First-principles data

* Ba5Al4HfO13 in P63/mmc, no. 194: r2SCAN magnetization M 0.0 μB per atom
* Y2H3S in P4/nmm, no. 129: r²SCAN+rVV10 magnetization M 0.0 μB per atom
* ZrOs2 in P63/mmc: PBE magnetization M 0.0 μB per atom
* cesium tetrabromopalladate in P4/mmm, no. 123: r²SCAN+rVV10 magnetization M 0.0 μB per atom
* As2TeS2 in P21/c, no. 14: r²SCAN+rVV10 magnetization M 0.0 μB per atom
* La6Mg22Al in Fm-3m, no. 225: r2SCAN magnetization M 0.0 μB per atom
* PdSnF8 in C2/m, no. 12: rev-vdW-DF2 magnetization M 0.0 μB per atom
* Sr2Ir in P-3m1, no. 164: PBE magnetization M 0.0 μB per atom